Computed values

SevenNet-l3i5 (machine-learned potential) run on BaLaPd2P2 in P-3m1, (0001) biaxial strain, ε = -3.6% finished: volume per atom = 22.4 A^3/atom